Simulation summary

When HoNi4Au (F-43m) is calculated with r²SCAN, the site-projected moment m(Ho), neglecting 4f moments is -0.06 μB and the site-projected moment m(Ni), neglecting 4f moments is 0.41 μB.
When DyZn (Pm-3m) is calculated with r²SCAN, the site-projected moment m(Dy), neglecting 4f moments is 0.05 μB.
We ran r2SCAN+rVV10 on Rb4DyU3S8 (R-3m) and found that its site-projected moment m(Dy), neglecting 4f moments is 0.04 μB and its site-projected moment m(U), neglecting 4f moments is 2.55 μB.
When Sm$_2$Cr$_2$Fe$_{15}$ (R$\bar{3}$m) is calculated with r²SCAN, the site-projected moment m(Sm), neglecting 4f moments is -0.34 μB and the site-projected moment m(Cr), neglecting 4f moments is -0.48 μB.
When CrB-type NdGa is calculated with r²SCAN, the site-projected moment m(Nd), neglecting 4f moments is 0.10 μB.
We ran r²SCAN on DyHg$_2$ (P6/mmm) and found that its site-projected moment m(Dy), neglecting 4f moments is 0.12 μB.
When perovskite-type ErRh3B is calculated with r²SCAN, the site-projected moment m(Rh), neglecting 4f moments is 0.17 μB.
When Er$_3$Fe$_5$O$_{12}$ (Ia$\bar{3}$d) is calculated with r2SCAN+U, the site-projected moment m(O), neglecting 4f moments is 0.07 μB.
When orthorhombic PrNiO$_3$ is calculated with r2SCAN+U, the site-projected moment m(Ni), neglecting 4f moments is 1.18 μB.
We ran r2SCAN+rVV10 on Nd$_6$IrBr$_{10}$ (P$\bar{1}$) and found that its site-projected moment m(Ir), neglecting 4f moments is -0.04 μB.
When Ra$_2$NdPtO$_6$ (Fm$\bar{3}$m) is calculated with r²SCAN, the site-projected moment m(Pt), neglecting 4f moments is 0.34 μB and the site-projected moment m(O), neglecting 4f moments is 0.09 μB.
We ran r²SCAN on DyFe2Ge2 (I4/mmm) and found that its site-projected moment m(Fe), neglecting 4f moments is 2.76 μB and its site-projected moment m(Ge), neglecting 4f moments is -0.05 μB.
We ran r²SCAN on PmPuO4 (R-3m) and found that its site-projected moment m(Pu), neglecting 4f moments is 2.85 μB.
We ran r2SCAN+U+rVV10 on C$_{12}$H$_{18}$Dy$_2$N$_2$NiO$_{20}$ (P$\bar{1}$) and found that its site-projected moment m(Ni), neglecting 4f moments is 1.69 μB.
When C15b NdMgNi$_4$ is calculated with r²SCAN, the site-projected moment m(Nd), neglecting 4f moments is -0.04 μB and the site-projected moment m(Ni), neglecting 4f moments is 0.22 μB.
We ran r²SCAN on Er$_6$Mn$_{23}$ (Fm$\bar{3}$m) and found that its site-projected moment m(Er), neglecting 4f moments is 0.13 μB.
We ran r2SCAN+rVV10 on DyScSb (P4/nmm) and found that its site-projected moment m(Sc), neglecting 4f moments is 0.28 μB.
When ErFe6Ga6 (Immm, no. 71) is calculated with r²SCAN, the site-projected moment m(Er), neglecting 4f moments is -0.15 μB.
When Pm2Sm3PuN6 (C2/m, no. 12) is calculated with r²SCAN, the site-projected moment m(Pu), neglecting 4f moments is 3.97 μB.
We ran r²SCAN on Tb2MnGa6 (Fm-3m) and found that its site-projected moment m(Mn), neglecting 4f moments is 2.96 μB and its site-projected moment m(Ga), neglecting 4f moments is -0.04 μB.
When TmAcNpO$_6$ (P$\bar{3}$1c) is calculated with r²SCAN, the site-projected moment m(Np), neglecting 4f moments is 1.02 μB and the site-projected moment m(O), neglecting 4f moments is -0.04 μB.
When TbCo12B6 (R-3m, no. 166) is calculated with r²SCAN, the site-projected moment m(Tb), neglecting 4f moments is -0.09 μB and the site-projected moment m(B), neglecting 4f moments is -0.06 μB.
We ran r²SCAN on Pm$_6$TcO$_{12}$ (R$\bar{3}$) and found that its site-projected moment m(Tc), neglecting 4f moments is 0.57 μB.
When Sm$_2$Co(SO$_4$)$_2$(TeO$_3$)$_2$ (P$\bar{1}$) is calculated with r2SCAN+U, the site-projected moment m(Co), neglecting 4f moments is 2.62 μB.